{"formula": "orthorhombic NaAsF4", "sg": "Pmn21, No. 31", "xc": "DFT (r2SCAN)", "remark": "doubtful: it includes the strain energy of another functional's geometry", "formation energy from the elements [eV/atom]": -2.4}
{"formula": "orthorhombic PbZn3Se3Te", "sg": "Pmm2, No. 25", "xc": "AM05", "remark": "doubtful: it includes the strain energy of another functional's geometry", "formation energy from the elements [eV/atom]": -0.4}
{"formula": "NiAuPd3Ga", "sg": "P-6m2", "xc": "DFT-PBEsol", "formation energy from the elements [eV/atom]": -0.2}
{"formula": "orthorhombic InZrN2", "sg": "Imma, No. 74", "xc": "DFT (LDA)", "remark": "doubtful: it includes the strain energy of another functional's geometry", "formation energy from the elements [eV/atom]": -1.1}